Within DD-PBE0 on HSE06 geometries, the complex formed by a Sc dopant on an Al site and a missing N atom in wurtzite AlN in No. 186 (charge -1, spin 1, about Cs symmetry, nucleus: Al with 3 N at 1.92 to 1.94 Å, 2.87 Å from the atom with the most spin, mean of 2 alike) is found to have a ²⁷Al nuclear quadrupole coupling constant (NQCC) of -3.27 MHz and a spin density integrated over the atom's Voronoi cell of 0.242 electrons.